First-principles data

orthorhombic Pb4CdS5 [Immm, No. 71] by PET-MAD-S 1.6 (machine-learned potential) → volume per atom 25 Å^3/atom
monoclinic AuIn6Bi2 [P2/m, No. 10] by DFT (r2SCAN) → volume per atom 29 Å^3/atom
monoclinic Sr2Pd2Zn3 [C2/m, No. 12] by DFT (r2SCAN) → volume per atom 22 Å^3/atom
rhombohedral Pt2NiAl4 [R-3m, No. 166] by r2SCAN+rVV10 → volume per atom 15 Å^3/atom
Sc3RhCo2 [P4/mmm] by MACE-MPA-0 (machine-learned potential) → volume per atom 16 Å^3/atom
rhombohedral Sc4PtCu2Ga [R-3m, No. 166] by DFT (r2SCAN) → volume per atom 18 Å^3/atom
orthorhombic La4RuCuAu2 [Pmm2, No. 25] by DFT (r2SCAN) → volume per atom 26 Å^3/atom
rhombohedral Ca3SiN3 [R-3, No. 148] by DFT (LDA) → volume per atom 15 Å^3/atom